Ag2CuRu2 (space group I4/mmm)
functional: LAK
D(E) averaged from about 0.2 eV below to about 0.2 eV above EF: 0.694 states/eV per atom

krypton (space group Im-3m)
functional: HSEsol
remark: doubtful
harmonic average of the effective mass of holes over crystal directions: 2.972 m_0

Sr2Ti2Sb2OF2 (space group I4/mmm)
functional: r2SCAN
ΔHf: -2.47 eV atom⁻¹

caesium auride (space group Pm-3m), under 4 GPa pressure
functional: rSCAN
harmonic average of the effective mass of holes over crystal directions: 0.107 m_0

moly disulfide (space group C2/m)
functional: r²SCAN+rVV10
mass density: 4.905 g/cm3
nearest-neighbor distance averaged over all atoms: 2.407 Å
lattice constant a: 12.78 Å
unit-cell parameter b: 3.223 Å
length of lattice vector c: 5.719 Å
β (conventional cell): 113.1 deg
expt.: MoS2 (hexagonal, molybdenite, P63/mmc): density = 5.06 g/cm³ (288 K)

Ti4Co2LiIn4 (space group P2/m)
functional: r2SCAN
mean Li-site bond distance (CN = 10): 2.991 Å

Hf3TaSiGe (space group C2)
functional: PET-OMat-S (machine-learned potential)
atomic volume: 18.4 Å^3/atom

carbon dioxide (space group C2/c), under 1.5 GPa pressure
functional: r²SCAN+D3(BJ)
harmonic average of the effective mass of holes over crystal directions: 2.944 m_0